Computed values

r2SCAN+rVV10 predicts that butanal adsorbed on Ru(0001), with a full layer of H in fcc hollows (coverage 0.99 per nm², intact) (remark: at best metastable, as a reacted form is lower in r2SCAN+rVV10) has a d_min(H_ads···Ru_surf), nonbonded of 3.00 Å.